Computed values

- clean monoclinic HfO2(-111) surface, reaction Hf* + 2 B(CH3)3(g) → [2 B in Hf's place, with 2 CH3 adsorbed]* + Hf(CH3)4(g) at a top Hf atom (originally bonded to 6 O), 1.31 nm² surface cell: rev-vdW-DF2//r²SCAN+rVV10 (remark: not checked against measurements) reaction energy of the conversion 3.48 eV
- clean rutile TiO2(110) surface, reaction Ti* + MoF6(g) → [1 Mo in Ti's place, with 2 F adsorbed]* + TiF4(g) at a top Ti atom (originally bonded to 5 O), 1.15 nm² surface cell: r²SCAN+rVV10 (remark: not checked against measurements; sensitive to the slab's thickness) reaction energy of the conversion -2.28 eV
- clean rutile SnO2(110) surface, reaction Sn* + NbCl5(g) → [1 Nb in Sn's place, with 1 Cl adsorbed]* + SnCl4(g) at a top Sn atom (originally bonded to 5 O), 1.29 nm² surface cell: RPBE//r²SCAN+rVV10 (remark: not checked against measurements; sensitive to the slab's thickness) reaction energy of the conversion -1.83 eV
- bare α-Al2O3(0001), reaction Al* + WCl6(g) → [1 W in Al's place, with 3 Cl adsorbed]* + AlCl3(g) at a top Al atom (originally bonded to 3 O), 1.37 nm² cell: RPBE//r²SCAN+rVV10 (remark: not checked against measurements; the new atom lies far from the old one's site) reaction energy of the conversion -4.23 eV
- clean (111) surface of Cu2O, reaction Cu* + SiF4(g) → [1 Si in Cu's place, with 3 F adsorbed]* + CuF(g) at a top Cu atom (originally bonded to 1 O), 1.24 nm² surface cell: RPBE//r²SCAN+rVV10 (remark: not checked against measurements; a state may be metastable; another spin state is close in energy; its electronic state is in doubt; the new atom lies far from the old one's site) reaction energy of the conversion 2.02 eV
- clean (100) surface of MgO, reaction Mg* + NbCl5(g) → [1 Nb in Mg's place, with 3 Cl adsorbed]* + MgCl2(g) at a top Mg atom (originally bonded to 5 O), 1.41 nm² surface cell: RPBE//r²SCAN+rVV10 (remark: not checked against measurements) reaction energy of the conversion -0.73 eV
- ZnO(10-10) (wurtzite, P6_3mc, bare surface), reaction Zn* + SnCl4(g) → [1 Sn in Zn's place, with 2 Cl adsorbed]* + ZnCl2(g) at a top Zn atom (originally bonded to 3 O), 1.34 nm² surface cell: HSE06-D3(BJ)//r²SCAN+rVV10 (remark: not checked against measurements) reaction energy of the conversion -1.68 eV